Calculated properties

We ran rev-vdW-DF2 on AuZn (P-6m2) and found that its near-Fermi-level density of states (DOS, window half-width ≈ 0.2 eV) is 0.379 states/eV per atom.

We ran LDA on HfAgZn4 (P4/mmm) and found that its near-Fermi-level density of states (DOS, window half-width ≈ 0.2 eV) is 0.368 states/eV per atom.

When CoAuAg2 (R3m) is calculated with GGA-PBEsol, the near-Fermi-level density of states (DOS, window half-width ≈ 0.2 eV) is 0.798 states/eV per atom, the mean carrier speed at the Fermi energy is 3.853 10⁵ m/s, the degree of spin polarisation around EF is -65.56 % and the maximum local spin moment is 1.806 μB.

We ran optB88-vdW on CaTiCu2Ge (I-4m2) (on the lattice of CaTiIr2Ge) and found that its near-Fermi-level density of states (DOS, window half-width ≈ 0.2 eV) is 0.594 states/eV per atom.

We ran HSE on Hf3GeC (Cmcm) (on the lattice of Hf3SiC) and found that its near-Fermi-level density of states (DOS, window half-width ≈ 0.2 eV) is 0.368 states/eV per atom.

We ran r2SCAN+rVV10 on ZrNi2Si2 (I4/mmm) and found that its near-Fermi-level density of states (DOS, window half-width ≈ 0.2 eV) is 0.547 states/eV per atom.

When ScTiIr (P-62m) is calculated with r²SCAN, the near-Fermi-level density of states (DOS, window half-width ≈ 0.2 eV) is 1.124 states/eV per atom.

When ScNi5 (F-43m) (+1.6% biaxial strain in the (111) plane, other dimensions held) is calculated with r²SCAN, the near-Fermi-level density of states (DOS, window half-width ≈ 0.2 eV) is 1.371 states/eV per atom, the E_strain is 8.015 meV per atom and the mean in-plane stress σ∥ (positive = tensile) is 6.246 GPa.

We ran GGA-PBEsol on MgTiNi2 (Fm-3m) (on the lattice of MgZrNi2) and found that its near-Fermi-level density of states (DOS, window half-width ≈ 0.2 eV) is 0.896 states/eV per atom, its mean carrier speed at the Fermi energy is 3.651 10⁵ m/s, its maximum local spin moment is 0.000 μB, its Drude plasma energy ħω_p averaged over directions is 4.814 eV and its (ρλ)_avg over directions is 8.339 10⁻¹⁶ Ω m².

When V2CGe (P6_3/mmc) is calculated with MS-PBEl, the near-Fermi-level density of states (DOS, window half-width ≈ 0.2 eV) is 0.590 states/eV per atom.

When YScAg2 (P4/mmm) is calculated with GGA-PBEsol, the near-Fermi-level density of states (DOS, window half-width ≈ 0.2 eV) is 0.764 states/eV per atom, the mean carrier speed at the Fermi energy is 4.033 10⁵ m/s, the Drude plasma energy ħω_p averaged over directions is 4.457 eV, the ωp (basal plane) is 4.747 eV, the Drude plasma frequency for light polarized along c is 3.810 eV and the (ρλ)_avg over directions is 12.51 10⁻¹⁶ Ω m².

When SrPtGe3 (I4mm) is calculated with HSE, the near-Fermi-level density of states (DOS, window half-width ≈ 0.2 eV) is 0.285 states/eV per atom.